Computed values

## YZrBi in P4/nmm, (100) surface, 10.8 Å film
DFT-r2SCAN results
density of states within about 0.2 eV of the Fermi energy: 0.899 states/eV per atom

## tetragonal ordered Ba0.5Sr0.5Te(110) surface in P4/mmm, 10.2 Å slab
DFT-PBEsol results
surface energy γ: 0.30 J m⁻²

## orthorhombic BiO5RbSr2(100) surface in Immm, 4.2 Å slab
r²SCAN+D3(BJ) results
CBM depth below vacuum: 2.55 eV

## monoclinic FeMnNi7Pt2 in Cm
MACE-MPA-0 (machine-learned potential) results
bulk modulus B: 198 GPa

## tetragonal CrZnZr2 in P4/mmm, substitutional Ti impurity at the Cr site (TiCr), 1 out of 8
r²SCAN+rVV10 results
density of states within about 0.4 eV of the Fermi energy: 0.807 states/eV per atom
spin polarisation in the vicinity of the Fermi level: -24.40 %
total spin moment m_s of the cell: 14.76 Bohr magnetons
maximum local spin moment: 2.720 Bohr magnetons

## rhombohedral Ba2LaO6Ru in R-3, substitutional Nb impurity at the Ba site (NbBa), 1 out of 8
HLE16 results
remark: not the ground state
calculated maximum gap around the Fermi energy: 0.784 eV
calculated energy gap between occupied and unoccupied states: 0.162 eV

## monoclinic ordered Cd0.8Hg0.2Te in Cm, neutral missing Te atom (VTe) (site 4 of 5), 30-atom cell, μ_i = μ_i(pure element)
DFT-r2SCAN results
energy of formation: 1.95 eV

## Ta2RuPt in I4/mmm, (100) surface, 4.0 Å film
HISS+SOC results
calculated band gap: 0.00 eV

## tetragonal Ni2PdSi3 in P4mm, substitutional Sn impurity at the Si site (SnSi) (site 1 of 6), 1 out of 24
r²SCAN+SOC results
remark: doubtful: it includes the strain energy of another functional's geometry
ΔE_sub: 1.25 eV

## ScBiSb2Se6, neutral Sb vacancy (6-fold site) in a sheet, 20-atom cell
DFT-PBEsol results
remark: doubtful
work function φ: 5.81 eV

## tetragonal digallium trisulfide in I4_1md, substitutional Ge impurity at the Ga site (GeGa), 1 out of 16
optPBE-vdW results
total spin moment m_s of the cell: 0.999 Bohr magnetons
maximum local spin moment: 0.178 Bohr magnetons

## monoclinic Co3Ge8Ni in C2
HSEsol results
density of states within about 0.4 eV of the Fermi energy: 0.240 states/eV per atom